At the r2SCAN with half a core hole level, an O atom (neighbours Zn at 1.98 Å (which has 4 O), In at 2.10 Å (6 O), Zn at 2.11 Å (5 O), In at 2.15 Å (7 O)) in amorphous In-Zn oxide (In:Zn = 2:1) (defect-free, quenched sample 4, 1 eV broadening, energy scale calibrated to ZnO's measured peak) (remark: not checked against measurements; a learned potential made the glass) shows a peak cross-section of the O K-edge absorption (1st of 3 peaks) of 1.15 Mb, a peak cross-section of the O K-edge absorption (2nd of 3 peaks) of 0.88 Mb and a peak cross-section of the O K-edge absorption (3rd of 3 peaks) of 0.58 Mb.
At the r2SCAN with half a core hole level, an O atom (neighbours Ga at 1.93 Å (which has 5 O), Ga at 1.94 Å (5 O), Zn at 2.04 Å (5 O), In at 2.16 Å (5 O)) in non-crystalline In–Ga–Zn oxide with [In]:[Ga]:[Zn] = 1:3:2 (defect-free quenched configuration #7, spectral broadening 1 eV, measured ZnO peak used as the energy calibration standard) (remark: not checked against measurements; a learned potential made the glass) shows a peak cross-section of the O K-edge absorption (1st of 3 peaks) of 1.14 Mb, a peak cross-section of the O K-edge absorption (2nd of 3 peaks) of 0.84 Mb and a peak cross-section of the O K-edge absorption (3rd of 3 peaks) of 0.84 Mb.
According to r2SCAN with half a core hole, an O atom (of a hydroxyl; neighbours Ga at 1.93 Å (which has 5 O), Zn at 2.02 Å (5 O), Zn at 2.14 Å (4 O); H at 0.983 Å; 0.98 Å from the defect) at interstitial H (charge +1; as a hydroxyl; nearest metals Zn at 2.3 Å, Ga at 2.6 Å, Ga at 2.6 Å, Zn at 2.6 Å and Zn at 2.7 Å) in amorphous Ga-Zn oxide (Ga:Zn = 1:1) (1 eV broadening, energy scale calibrated to ZnO's measured peak) (remark: not checked against measurements; a learned potential made the glass) has a peak cross-section of the O K-edge absorption (1st of 2 peaks) of 0.92 Mb and a peak cross-section of the O K-edge absorption (2nd of 2 peaks) of 1.54 Mb.
According to r2SCAN with half a core hole, an O atom (neighbours Ga at 1.91 Å (which has 4 O), Zn at 2.00 Å (4 O), Zn at 2.11 Å (4 O), In at 2.17 Å (4 O)) in amorphous In-Ga-Zn oxide (In:Ga:Zn = 2:1:3) (defect-free, quenched sample 3, 1 eV broadening, energy scale calibrated to ZnO's measured peak) (remark: not checked against measurements; a learned potential made the glass) has a peak cross-section of the O K-edge absorption (1st of 4 peaks) of 1.06 Mb, a peak cross-section of the O K-edge absorption (2nd of 4 peaks) of 1.34 Mb, a peak cross-section of the O K-edge absorption (3rd of 4 peaks) of 0.87 Mb and a peak cross-section of the O K-edge absorption (4th of 4 peaks) of 0.46 Mb.
According to r2SCAN with a full core hole, an O atom (neighbours Ga at 1.86 Å (which has 4 O), Ga at 1.87 Å (4 O), Zn at 1.97 Å (4 O); 2.23 Å from the defect) at an O vacancy (charge +2; the missing O was bonded to 2 Ga and 1 Zn; nearest metals Ga at 2.0 Å, Zn at 2.4 Å, Ga at 2.9 Å, Ga at 3.0 Å and Ga at 3.1 Å) in amorphous Ga-Zn mixed oxide with a molar Ga-to-Zn ratio of 5:1 (smeared by 1 eV, energy axis anchored to the peak position measured for ZnO) (remark: not checked against measurements; a learned potential made the glass; includes a lasting rearrangement of the glass) has a peak cross-section of the O K-edge absorption (1st of 2 peaks) of 1.43 Mb and a peak cross-section of the O K-edge absorption (2nd of 2 peaks) of 1.03 Mb.
According to r2SCAN with a full core hole, an O atom (neighbours Ga at 1.80 Å (which has 4 O), Zn at 1.92 Å (4 O), Zn at 1.92 Å (4 O)) in InGaZnO₄ in a low-density amorphous state at 5.24 g/cm³ (defect-free quenched configuration #8, spectral broadening 1 eV, measured ZnO peak used as the energy calibration standard) (remark: not checked against measurements; a learned potential made the glass) has a peak cross-section of the O K-edge absorption (1st of 4 peaks) of 0.79 Mb, a peak cross-section of the O K-edge absorption (2nd of 4 peaks) of 0.97 Mb, a peak cross-section of the O K-edge absorption (3rd of 4 peaks) of 0.75 Mb and a peak cross-section of the O K-edge absorption (4th of 4 peaks) of 0.54 Mb.
At the r2SCAN with half a core hole level, an O atom (neighbours Ga at 1.81 Å (which has 4 O), Zn at 1.99 Å (4 O), In at 2.17 Å (5 O); 2.47 Å from the defect) at an O vacancy (charge +2; the missing O was bonded to 2 In, 1 Ga and 1 Zn; nearest metals Zn at 2.3 Å, In at 2.5 Å, In at 2.7 Å, Ga at 2.9 Å and In at 3.1 Å) in amorphous In-Ga-Zn oxide (In:Ga:Zn = 3:1:1) (1 eV broadening, energy scale calibrated to ZnO's measured peak) (remark: not checked against measurements; a learned potential made the glass) shows a peak cross-section of the O K-edge absorption (1st of 4 peaks) of 1.08 Mb, a peak cross-section of the O K-edge absorption (2nd of 4 peaks) of 0.76 Mb, a peak cross-section of the O K-edge absorption (3rd of 4 peaks) of 1.04 Mb and a peak cross-section of the O K-edge absorption (4th of 4 peaks) of 0.50 Mb.
At the r2SCAN with half a core hole level, an O atom (neighbours Ga at 1.92 Å (which has 3 O), In at 2.13 Å (6 O), In at 2.16 Å (5 O); 3.0 Å from the defect) at an O vacancy (charge 0; the missing O was bonded to 3 In and 1 Ga; nearest metals Ga at 1.4 Å, In at 1.8 Å, In at 2.3 Å, In at 2.9 Å and Ga at 3.7 Å) in non-crystalline In–Ga–Zn oxide with [In]:[Ga]:[Zn] = 3:2:1 (smeared by 1 eV, energy axis anchored to the peak position measured for ZnO) (remark: not checked against measurements; a learned potential made the glass; the structure isn't a minimum in HSE06) shows a peak cross-section of the O K-edge absorption (1st of 3 peaks) of 1.07 Mb, a peak cross-section of the O K-edge absorption (2nd of 3 peaks) of 0.89 Mb and a peak cross-section of the O K-edge absorption (3rd of 3 peaks) of 0.85 Mb.